Calculated properties

At the r2SCAN ΔSCF on r2SCAN+rVV10 geometries level, a C atom (bonded to 2 H, N and C) of intact adsorbed HNEtMe on bare α-Al2O3(0001) (coverage 0.73 per nm²) (remark: not checked against measurements) shows a core-level C 1s binding-energy shift (relative to C bonded to 2 H, N and C in gaseous HNEtMe) of 0.33 eV, an initial-state part of the C 1s shift (relative to C bonded to 2 H, N and C in gaseous HNEtMe) of 1.23 eV and a final-state (screening) part of the C 1s shift (relative to C bonded to 2 H, N and C in gaseous HNEtMe) of -0.90 eV.